formula	space group	method	result
Rb2WCl4F2	C2/m	r2SCAN+U+rVV10 shifted to the HSE06 gap	photon energy hν at the 10 per micron onset of direct absorption 4.87 eV
CdV₂O(PO₄)₂	Pnma	r2SCAN+U shifted to the HSE06 gap	photon energy hν at the 10 per micron onset of direct absorption 3.37 eV
Fr₂SbF₈	C2/m	r2SCAN shifted to the HSE06 gap	photon energy hν at the 10 per micron onset of direct absorption 4.77 eV
Y₆RuBr₁₀	P1̄	r2SCAN+rVV10 shifted to the HSE06 gap	photon energy hν at the 10 per micron onset of direct absorption 2.16 eV
K4OsO4	I4/m	r2SCAN shifted to the HSE06 gap	photon energy hν at the 10 per micron onset of direct absorption 3.02 eV
LiBaPuS₃	Cmcm	r2SCAN shifted to the HSE06 gap	photon energy hν at the 10 per micron onset of direct absorption 3.83 eV
Na₅Co₂O₅	C2/c	r2SCAN+U shifted to the HSE06 gap	photon energy hν at the 10 per micron onset of direct absorption 3.38 eV
AgCuCd₂F₈	P1̄	r2SCAN shifted to the HSE06 gap	photon energy hν at the 10 per micron onset of direct absorption 5.09 eV
Ba2ZnN2	I4/mmm	r2SCAN shifted to the HSE06 gap	photon energy hν at the 10 per micron onset of direct absorption 2.53 eV; absorption coefficient at 589 nm from direct transitions 6.4 per μm